Computed values

At the DFT (r2SCAN) level, a Zn atom (bonded to 4 O; 3.02 Å from the defect) at interstitial H (charge +1; as a hydroxyl; nearest metals In at 2.6 Å, In at 2.6 Å, Zn at 2.8 Å, In at 2.8 Å and Zn at 3.0 Å) in low-density amorphous InGaZnO₄ (4.75 g/cm³) (remark: not checked against measurements; a learned potential made the glass; without the cell's charged background, about 0.2 eV higher per unit of positive charge; with the core hole its sign may differ) shows a Zn 1s binding energy shift without final-state effects, relative to the Zn average in the defect-free film of 0.63 eV and a Zn 1s binding energy shift in the initial-state approximation, relative to the same atom without the defect of 0.20 eV.